Fm-3m NaCl(100) on Cmc21 Sr2Nb2O7(010) by r2SCAN+rVV10 with HSE06 band edges -> valence band lineup (NaCl measured from Sr$_2$Nb$_2$O$_7$) 0.293 eV, conduction band lineup (NaCl measured from Sr$_2$Nb$_2$O$_7$) 2.93 eV
P63/mmc BN(0001) on Pmc21 ScAlN2(010) [wurtzite (10-10)] by r2SCAN+rVV10 -> work per unit area to separate the interface into two free surfaces 0.668 J m-2, minimum atom–atom distance between film and substrate 1.62 Å, interface dipole (ID) 0.288 eV
hexagonal magnesium(10$\bar{1}$0)/rock-salt sodium iodide (100) contact by r2SCAN+rVV10 with HSE06 band edges (remark: this method failed a lab check: a barrier's change between two metals on one substrate) -> Schottky barrier height for electrons 1.40 eV, Schottky barrier height for holes 3.07 eV
Heusler Co$_2$MnGe(100)/cubic strontium titanate (100) contact, lattice match 2 by r2SCAN+rVV10 with HSE06 band edges (remark: this method failed a lab check: a barrier's change between two metals on one substrate) -> Schottky barrier height for electrons 0.919 eV, Schottky barrier height for holes 2.42 eV
cubic yttrium dihydride (111)/tetragonal zirconia(101) contact by r2SCAN+rVV10 with HSE06 band edges (remark: this method failed a lab check: a barrier's change between two metals on one substrate) -> Schottky barrier height for electrons 0.950 eV, Schottky barrier height for holes 4.74 eV
trigonal magnesium chloride (0001)/tetragonal InGaP$_2$(100) [zincblende (110)] heterojunction by r2SCAN+rVV10 with HSE06 band edges -> valence band lineup (MgCl$_2$ measured from InGaP$_2$) -3.66 eV, conduction band lineup (MgCl$_2$ measured from InGaP$_2$) 1.56 eV
Au on InGaAs2(001) by r²SCAN -> interfacial energy σ 0.435 J m-2
Al$_6$Hg$_4$Te$_{13}$ [No. 217] by an estimate of the branch point (r2SCAN+rVV10) -> E$_{BP}$ − E$_{VBM}$ 0.74 eV
rhombohedral germanium telluride (11$\bar{2}$0)/rhombohedral aluminum carbide (0001) heterojunction by r2SCAN+rVV10 with HSE06 band edges -> valence band lineup (GeTe measured from Al$_4$C$_3$) 0.725 eV, conduction band lineup (GeTe measured from Al$_4$C$_3$) -0.713 eV
cubic sodium chloride (100)/tetragonal hafnium oxide (001) heterojunction by r2SCAN+rVV10 with HSE06 band edges -> valence band lineup (NaCl measured from HfO$_2$) 1.00 eV, conduction band lineup (NaCl measured from HfO$_2$) 1.38 eV
Amm2 KNbO3(010) on F-43m CdS(110) by r2SCAN+rVV10 with HSE06 band edges -> valence band lineup (KNbO$_3$ measured from CdS) -1.37 eV, conduction band lineup (KNbO$_3$ measured from CdS) -0.188 eV
Al$_3$CuHf$_5$ [No. 193] by r²SCAN -> shear modulus of elasticity 71 GPa, Young's modulus of elasticity 177 GPa